Formula & Space group & System & Theory & Remark & Formation energy [eV] \\
\hline
In$_3$GaAl$_3$P$_7$ & Cm, #8 & neutral phosphorus-site vacancy (V$_{\mathrm{P}}$) (site 3 of 7), 42-atom supercell, elemental reference states & r2SCAN+rVV10 & - & 4.17 \\
Ti$_2$Ta$_5$ & I4/mmm, #139 & neutral interstitial carbon atom (C$_{\mathrm{i}}$), 35-atom cell, Ta-rich growth conditions & PET-OMat-S (machine-learned potential) & doubtful: the cell's symmetry or starting geometry may have kept it from a lower structure & -0.46 \\
Mg$_6$AlO$_8$ & Fm$\bar{3}$m, #225 & neutral oxygen-site vacancy (V$_{\mathrm{O}}$) (5-fold site), 60-atom supercell, elemental reference states & r2SCAN+rVV10 & - & 0.47 \\
TaSn$_2$S$_4$Se$_2$ & C2/m, #12 & neutral selenium self-interstitial (Se$_{\mathrm{i}}$), 27-atom supercell, elemental reference states & rVV10 & - & 1.21 \\
Sc$_2$IrAg & Fm$\bar{3}$m, #225 & neutral silver-site vacancy (V$_{\mathrm{Ag}}$), 32-atom supercell, elemental reference states & r²SCAN & - & 0.36 \\
PtAu4Ag & Cmmm & neutral Au-on-Ag antisite, 36-atom cell, from the pure elements & r2SCAN+SOC & doubtful: it includes the strain energy of another functional's geometry & 0.18 \\
Cd3ZnSSe3 & Pm & neutral S vacancy, 32-atom cell, from the pure elements & PET-OMAD-S (machine-learned potential) & - & 2.70 \\
Mg14CuAl & P-6m2 & neutral Al-on-Mg antisite (next to 2 Cu and 10 Mg), 48-atom cell, from the pure elements & MS0 & doubtful: it includes the strain energy of another functional's geometry & 0.02 \\
Ti$_4$CrPd$_3$ & P4/mmm, #123 & neutral chromium-site vacancy (V$_{\mathrm{Cr}}$), 32-atom supercell, elemental reference states & r²SCAN & - & 1.28 \\
RbNa$_4$I$_5$ & C2/m, #12 & neutral sodium self-interstitial (Na$_{\mathrm{i}}$), 30-atom supercell, elemental reference states & PBEsol & - & 1.79 \\
CsLaTe2 & P63/mmc & neutral Cs vacancy, 32-atom cell, from the pure elements & PBEsol & - & 3.07 \\
In5PAsSb3 & Imm2 & neutral Sb vacancy (site 1 of 3), 30-atom cell, from the pure elements & LDA & doubtful: it includes the strain energy of another functional's geometry & 2.55 \\